compound & symmetry & case & theory & remark & result \\
\hline
m-hafnia & - & N interstitial paired with F on the O site, lowest-energy configuration for each charge state & DD-r2SCAN & the pair may not be bound; not checked against measurements & lowest principal value of the elastic dipole tensor for q = +2, E$_F$ = E$_{VBM}$ (positive = expansive) -3.6 eV; elastic dipole tensor, middle principal component, q = +2, E$_F$ at VBM, positive if the defect expands the lattice 8.0 eV; maximum eigenvalue of the elastic dipole tensor P$_{ij}$ for q = +2 and E$_F$ = E$_{VBM}$ (positive = expansive) 13.1 eV \\
4H-silicon carbide & P6$_3$mc & Fe interstitial, lowest-energy configuration for each charge state & DD-r2SCAN & not checked against measurements & lowest principal elastic dipole moment at charge 0 (positive sign: defect expands the lattice) 12.1 eV; middle principal value of the elastic dipole tensor P$_{ij}$ at q = 0 (positive = expands the crystal) 15.2 eV; maximum eigenvalue of the elastic dipole tensor P$_{ij}$ for q = 0 (positive = expansive) 15.2 eV \\